First-principles data

hexagonal FeGa2Al6 in P-62m by GGA-PBEsol → elastic constant C13 60.69 GPa, elastic constant C33 114.8 GPa, elastic constant C44 44.59 GPa, maximum spin magnetic moment on a single atom 0.450 Bohr magnetons, Poisson's ratio (Hill) 0.278, longitudinal sound velocity vl (polycrystalline) 5.997 km/s
orthorhombic CsKMgPb in Amm2 by PET-OMAD-S (machine-learned potential) → GH 5.72 GPa, Hill-averaged Young's modulus 14.44 GPa, E − E(P21/m) 7.74 meV per atom, Poisson's ratio (Hill) 0.263, longitudinal sound velocity vl (polycrystalline) 2.144 km/s, shear sound speed (polycrystalline) 1.217 km/s
orthorhombic In7N2PAs4 in Imm2, under 4.5 GPa pressure by r²SCAN → maximum first-shell As–neighbour separation r_max 2.560 angstrom, dilatation ΔV/V -5.287 %
rhombohedral SrZnSSe in R3m by GGA-PBEsol → density 4.928 g/cc, mean NN distance 2.721 angstrom, unit-cell parameter a 3.997 angstrom, lattice parameter c 19.29 angstrom, average Zn-site bond length (6 nearest neighbors) 2.666 angstrom
tetragonal Sc3PtNi2 in P4/mmm by r²SCAN → bulk modulus K 126 GPa
triclinic C18H12CuS12 in P-1 by optB88-vdW (remark: doubtful: it includes the strain energy of another functional's geometry) → E_form 0.02 eV/atom
orthorhombic Ru2Co2Ni3 in Cmmm by BEEF-vdW → magnetic moment per atom 0.75 μB/atom
hexagonal TiVInC in P63mc by HSE06 → calculated VBM–CBM gap 0.00 eV
V7Mo in I4/mmm by PET-OMat-S (machine-learned potential) → cell volume per atom 13.7 Å^3/atom
tetragonal WAs2 in I4/mcm by r²SCAN → calculated VBM–CBM gap 0.00 eV
tetragonal La2MnPd3P4 in P-4m2 by HSE06 (remark: not the ground state) → calculated VBM–CBM gap 0.00 eV
orthorhombic GeRuSi in Pnma by LAK (remark: doubtful: it includes the strain energy of another functional's geometry) → E_form -0.17 eV/atom
full-Heusler ZrRu2Sn by optB86b-vdW → cell volume per atom 16.6 Å^3/atom
TaNbS in P4mm by r2SCAN+D3(BJ) → electronic density of states near the Fermi level (within about 0.2 eV) 0.535 states/eV per atom
hexagonal Sc3Co2Al4 in P-6, magnetic ordering: ferromagnetic by TPSS → calculated VBM–CBM gap 0.00 eV
Sr2LaMn2O7 in I4mm, no spin by SOGGA11 → electronic density of states near the Fermi level (within about 0.4 eV) 0.827 states/eV per atom